Simulation summary

| Formula | Space group | Functional | Bulk modulus [GPa] |
|---|---|---|---|
| PbMgCd2Zn2Se6 | Cm | PET-OMat-S (machine-learned potential) | 36 |
| FeSn4 | I4/mmm | DFT (r2SCAN) | 78 |